When the Na_Al defect in aluminum nitride (AlN) (charge +1, spin 3/2, about C3v symmetry, nucleus: Na with 4 N at 2.19 to 2.22 Å, part of the defect, 2.19 Å from the atom with the most spin) is calculated with r2SCAN on HSE06 geometries, the sodium-23 electric quadrupole coupling constant eQV_zz/h is -1.51 MHz and the integrated spin magnetization in the atom's Voronoi volume is 0.077 electrons.
We ran HSE06 on the Naᵢ-Zr_Si complex in quartz (SiO₂) (P3₂21, #154) (charge 0, spin 1/2, about C1 symmetry, nucleus: Na with 6 O at 2.14 to 2.47 Å, part of the defect, 3.16 Å from the atom with the most spin) (remark: this charge is never the stable one; the sign means little, as η is near 1) and found that its sodium-23 electric quadrupole coupling constant eQV_zz/h is 5.46 MHz and its ηQ is 0.97.